DFT results

| Compound | Space group | Case | Method | Remark | Result |
|---|---|---|---|---|---|
| MgCdZn2O4 | I-42m | - | AMSET without the carriers' screening of phonons (r²SCAN's bands fitted to HSE06's, with spin-orbit coupling) | - | POP share of the total electron scattering rate at 900 K (pure crystal) 92 %; thermoelectric power factor (PF) anisotropy ratio, best/worst axis, with electron doping optimised for the best axis (AMSET, T = 900 K) 1.0; (S²σ)_max along the best-performing axis (n-type, T = 900 K, AMSET) 3.4 μW/(cm K²); electrical conductivity at an electron concentration of 10¹⁹ cm⁻³ and 900 K (AMSET) 31 S/cm; electron mobility at n = 10¹⁹ cm⁻³ and 900 K (AMSET) 20 cm² V⁻¹ s⁻¹ |
| Sc2MgHg | Fm-3m | - | r²SCAN+rVV10 | the magnetic order is undecided | maximum on-site magnetic moment 0.19 μB; Js 0.00 T; magnitude of the spin polarisation of the Fermi-level density of states 0.00 %; energy of the lowest non-ferromagnetic order relative to the ferromagnetic state -2 meV per magnetic atom |
| K2GeSi6O15 | P-1 | - | r2SCAN | - | total magnetic moment per atom 0.0 μ_B/atom |
| Ho2Mg | I4/mmm | - | r²SCAN+rVV10 | - | spectral width of the hyperbolic region 0.00 eV; C* 6; L* 79; colour coordinate a* 0.00; b* value -6; smallest principal value of ħω_p 2.69 eV |
| Pr2ZnSb4 | P-4m2 | - | r2SCAN | - | phonon-limited resistivity at 300 K along the most conductive direction (r2SCAN) 24.22 μΩ-cm |
| PdSeO4 | C2/c | - | a photodiode's simulation (drift-diffusion, with HSE06's gap and AMSET on r²SCAN's bands) | - | quantum efficiency η at λ = 193 nm 100 % |
| InGaN2 | I-42d | (001) facet | r2SCAN | may be polar | surface energy per unit area 2.3 J m⁻² |
| η2-CuAl | C2/m | - | r2SCAN | - | spectral width of the hyperbolic region 0.00 eV; C* 7; L* 78; colour coordinate a* -1; b* value -7; smallest principal value of ħω_p 5.89 eV |
| Y4C7 | P21/c | - | Boltzmann equation in r²SCAN | - | r2SCAN BTE coherent share of κ_lat at 300 K 6.53 %; r2SCAN BTE mode-averaged phonon linewidth normalized by frequency at 300 K 1.49 % |
| chalcopyrite InGaP2 | I-42d | - | HSE06 | - | total magnetic moment per atom 0.0 μ_B/atom |
| Mg5CdO6 | P-3m1 | - | HSE06 | - | calculated smallest direct gap 4.13 eV |
| Sc2NiIn8 | P4/mmm | (001) surface, no spin | r2SCAN | - | surface energy per unit area 0.8 J m⁻² |
| K2Sb3Te6 | C2/m | - | phonons alone in r²SCAN, at 300 K | - | mean free path of conduction electrons at 300 K with the r2SCAN meta-GGA 6.6 nm |
| Li2BaSiTe4 | I-42m | - | r2SCAN | - | enthalpy of formation -1.1 eV atom⁻¹ |
| Lu3CuGeSe7 | P63 | - | HSE06 | - | calculated VBM–CBM gap 1.9 eV |
| CaHgO2 | R-3m | compare: mixture | PBEsol against the same mixture relaxed again | - | ΔE vs. competing-phase mixture (PBEsol) -111 meV atom⁻¹ |
| TaNb2Mo2 | I4/mmm | - | r2SCAN | - | mass per unit volume 10.97 g/cm³; formation energy with respect to competing phases -6 meV atom⁻¹; E_coh 6.56 eV atom⁻¹; density of states at the Fermi level 0.68 per eV per atom |
| CaAl4O7 | Pnma | - | r2SCAN | - | modulus of rigidity 39 GPa; Young's modulus (Y) 90 GPa |
| TlAs | F-43m | - | r2SCAN | - | modulus of rigidity 22 GPa; Young's modulus (Y) 56 GPa |
| Pd8InTe2 | P4mm | - | r2SCAN | - | mass per unit volume 10.69 g/cm³; formation energy with respect to competing phases 43 meV atom⁻¹; E_coh 3.95 eV atom⁻¹; density of states at the Fermi level 0.68 per eV per atom |
| KHf4Se8 | R-3m | element: Se | r2SCAN | - | average screening-induced shift of the selenium 3d5/2 level 0.40 eV |
| Mg2Si2AsP3 | C2 | - | r2SCAN | - | calculated VBM–CBM gap 1.6 eV |
| α-GaF3 | - | - | an optimally tuned hybrid (PBE-based, with a spin-orbit correction) | - | calculated smallest vertical gap minus fundamental gap at the optimally tuned hybrid level 0.03 eV |
| Ca2CuO3 | Immm | - | r²SCAN+U | - | mean free path at which the normalized cumulative κph reaches 0.5 at 300 K in r²SCAN+U BTE calculations 17.7 nm; four-phonon contribution to the total scattering rate of heat-carrying phonons at 300 K (BTE, r2SCAN+U) 8.6 % |
| ZrNF | P21/c | - | HSE06 | - | κ_lat (a axis, 300 K, HSE06 BTE) 3.64 W/m-K; b-axis lattice thermal conductivity at 300 K (HSE06, phonon BTE) 6.55 W/m-K; lattice thermal conductivity along the c axis at 300 K (BTE, HSE06) 7.97 W/m-K; Λ50 at 300 K (phonon BTE, HSE06) 5.3 nm; average isotopically pure lattice thermal conductivity at 300 K (BTE, HSE06) 6.10 W/m-K; 4ph share of the total scattering rate of heat-carrying phonons at 300 K (HSE06 phonon BTE) 8.2 % |
| TbPd2Cu3 | P6/mmm | - | r2SCAN | - | mass per unit volume 9.88 g/cm³; formation energy with respect to competing phases 21 meV atom⁻¹; density of states at the Fermi level 0.28 per eV per atom |
| β-Al2TiO5 | Cmcm | - | r²SCAN+U | - | mean atomic volume 10 Å³ per atom |
| KPd2Se3 | R-3m | - | r2SCAN | - | bulk modulus 28 GPa |
| NaScCl4 | Pbcn | (110) surface | r2SCAN | - | surface energy per unit area 0.1 J m⁻² |
| Ca4HfN4 | P-1 | element: N, site: N4 | the Bethe-Salpeter equation for an X-ray absorption spectrum (on r²SCAN's bands) | at one of N's 4 sites | BSE-calculated cross-section σ at the first peak of the nitrogen K-edge NEXAFS spectrum 2.18 Mb |
| VMoO5 | P4/n | - | Boltzmann equation in r²SCAN+U+rVV10 | - | coherence fraction κC/κL at 300 K (r2SCAN+U, BTE) 6.10 %; r2SCAN+U BTE mode-averaged phonon linewidth normalized by frequency at 300 K 1.79 % |
| ScGaN2 | Pmc21 | wavelength: 266, thickness: 1000, diameter: 30, bias: 2, gap: HSE06, bands: semilocal | AMSET (on r²SCAN's bands) | - | photodiode electron mobility μn 299.8 cm² V⁻¹ s⁻¹; hole drift mobility in the photodiode 9.5 cm² V⁻¹ s⁻¹ |